Crystal & Case & Theory & Remark & Enthalpy of mixing from the two-dimensional end members InSiTe₃ and InSiS₃ of the same structure type [meV per atom] \\
\hline
In₂Si₂Te₅S & two-dimensional (2D) nanosheet & HSE06 hybrid DFT & doubtful: the cell and its end members may not have kept one structure & 12.84 \\
In₂Si₂TeS₅ & two-dimensional (2D) nanosheet & HSEsol & doubtful: it includes the strain energy of another functional's geometry & 14.46 \\